Within PBEsol, dizirconium silicide (Zr2Si) (I4/mcm) is found to have a softest optical mode frequency at q = 0 (negative if unstable) of 148.8 cm-1.